First-principles data

When Co1 Cu2 Ni3 in P3m1, trigonal is calculated with PET-OMat-S (machine-learned potential), the incompressibility is 180 GPa.
When As1 C1 Cl1 in I4mm, tetragonal is calculated with rVV10, the m_e* is 0.95 m_e.
When NaLi2AcP2 in P-3m1 is calculated with PBEsol, the c13 is 26.06 GPa, the c33 is 95.33 GPa, the c44 is 46.54 GPa, the Poisson's ratio (Hill) is 0.185, the longitudinal sound velocity v_l (polycrystalline) is 4.894 km/s and the isotropic aggregate V_S is 3.044 km/s.
When Ga2B2As3Sb in P3m1 is calculated with r2SCAN, the formation energy is 0.11 eV per atom.
When Co1 Ni4 Pt1 in Pmmm, orthorhombic is calculated with MACE-MPA-0 (machine-learned potential), the lowest optical phonon frequency at Γ (imaginary shown as negative) is 84.99 cm-1.
We ran AM05 on As1 Bi1 La2 in P4/mmm, tetragonal (P = 2 GPa) and found that its volume is 31.1 Å3/atom.
We ran MACE-MPA-0 (machine-learned potential) on Ba2Lu2O5 in P4/mmm and found that its c11 is 139.2 GPa, its c12 is 149.8 GPa, its c13 is 57.92 GPa, its c33 is 127.8 GPa and its c44 is 40.55 GPa.
When Ru1 Se1 Te1 Ti6 in P-6, hexagonal is calculated with HSE06, the DOS within ~0.2 eV of E_F is 0.560 states/eV per atom.